First-principles data

At the HSE06 level, MgIn2ZrN4 [I-42m] shows a theoretical smallest direct gap of 3.013 eV.